Calculated properties

Q: What does DFT-r2SCAN give for B1 CeS?
A: The density of states N(E) averaged over approximately EF ± 0.2 eV is 1.987 states/eV per atom, the mean carrier speed at the Fermi energy is 1.194 10⁵ m/s, the Voigt–Reuss–Hill shear modulus is 56.78 GPa, the E_Hill is 140.9 GPa, the elastic stiffness constant C11 is 242.8 GPa and the elastic stiffness constant C12 is 14.46 GPa.

Task: estimate the DFT-r2SCAN result for Sc3Au2Al4 [C2/m] (on the lattice of Sc3Au2Ga4).
Answer: density of states N(E) averaged over approximately EF ± 0.2 eV 0.481 states/eV per atom

Q: What does AM05 give for ordered ZrSi₀.₅Ge₁.₅ [C2, No. 5]?
A: The density of states N(E) averaged over approximately EF ± 0.2 eV is 0.337 states/eV per atom.

Q: What does DFT (LDA) give for Pt₃SiGe₄ [Pm, No. 6]?
A: The density of states N(E) averaged over approximately EF ± 0.2 eV is 0.324 states/eV per atom.

Task: estimate the revTPSS result for Bi₂RuAlO₆ [R3̄, No. 148] (biaxial ε∥ = +1%, (0001) plane).
Answer: density of states N(E) averaged over approximately EF ± 0.2 eV 0.426 states/eV per atom, spin polarization around the Fermi energy -96.34 % and maximum local spin moment 0.726 μ_B

Task: estimate the DFT-HSE06 result for HfNi₂Si₂ [I4/mmm, No. 139] (uniaxial strain ε = -0.5% along [110]).
Answer: density of states N(E) averaged over approximately EF ± 0.2 eV 0.321 states/eV per atom

Q: What does vdW-DF2 give for Sc₂RuPt [Fm3̄m, No. 225]?
A: The density of states N(E) averaged over approximately EF ± 0.2 eV is 0.350 states/eV per atom and the mean carrier speed at the Fermi energy is 5.021 10⁵ m/s.

Q: What does OFR2 give for Zr₂ScRu₃ [Immm, No. 71]?
A: The density of states N(E) averaged over approximately EF ± 0.2 eV is 0.677 states/eV per atom.

Task: estimate the DFT-r2SCAN result for rock-salt YAs [Fm-3m].
Answer: density of states N(E) averaged over approximately EF ± 0.2 eV 0.077 states/eV per atom

Q: What does DFT (LDA) give for Y₄Pt₃Ga [Pmm2, No. 25]?
A: The density of states N(E) averaged over approximately EF ± 0.2 eV is 0.690 states/eV per atom.

Task: estimate the DFT-PBEsol result for Y₂Ni₂CGe₂ [C2/m, No. 12].
Answer: density of states N(E) averaged over approximately EF ± 0.2 eV 0.696 states/eV per atom

Q: What does DFT (LDA) give for Y₂ZnSi [P4/mmm, No. 123] (at the lattice parameters of La₂ZnSi) (remark: doubtful)?
A: The density of states N(E) averaged over approximately EF ± 0.2 eV is 0.582 states/eV per atom.

Q: What does mBEEF give for ordered Zr₀.₅Ti₀.₅Te₂ [P2/m, No. 10] (biaxial ε∥ = -2.4%, (100) plane) (remark: doubtful: the average over energy may be far from the value at the Fermi level itself, and can even change the other way)?
A: The density of states N(E) averaged over approximately EF ± 0.2 eV is 0.306 states/eV per atom.

Q: What does rMS-RPBEl give for AcAgSeO₆ [P312, No. 149]?
A: The density of states N(E) averaged over approximately EF ± 0.2 eV is 0.865 states/eV per atom.

Q: What does DFT-r2SCAN give for HfAlGe [Cmcm, No. 63]?
A: The density of states N(E) averaged over approximately EF ± 0.2 eV is 0.404 states/eV per atom.

Q: What does DFT-PBEsol give for YPd₂Ge₂ [I4/mmm, No. 139]?
A: The density of states N(E) averaged over approximately EF ± 0.2 eV is 0.527 states/eV per atom.